Computed values

orthorhombic cadmium tellurite (space group Pnma, no. 62) by r²SCAN+rVV10 → density 6.80 g/cm³, cohesive energy 3.76 eV/atom [lab value: CdTeO3 (cubic): density 5.99 g/cm³]
rhombohedral NbAl$_{2}$C$_{3}$ (space group R3m, no. 160) by r²SCAN+rVV10 → density 4.23 g/cm³, energy above competing phases 483 meV/atom, cohesive energy 6.10 eV/atom, states at Fermi level 0.33 per eV per atom
rhombohedral Ni$_{2}$FeRuO$_{6}$ (space group R3, no. 146) by r²SCAN+U → density 6.07 g/cm³, energy above competing phases 10 meV/atom
orthorhombic Ba$_{4}$Mn$_{3}$O$_{10}$ (space group Cmce, no. 64) by DFT-r2SCAN → density 6.11 g/cm³, energy above competing phases -10 meV/atom, cohesive energy 5.39 eV/atom